DFT results

| Compound | System | Functional | Remark | C_Q (e²qQ/h) of ¹⁷O [MHz] |
|---|---|---|---|---|
| amorphous InGaZnO4 (cooled at 270 K/ps) | O atom (bonded to 1 In and 2 Ga; 3.28 Å from the defect) at an O vacancy (charge 0; the missing O was bonded to 2 In and 1 Ga; nearest metals Ga at 1.7 Å, In at 2.0 Å, In at 2.5 Å, Zn at 2.9 Å and In at 3.0 Å) | LAK on r²SCAN geometries | such values missed their lab check; a learned potential made the glass | 4.18 |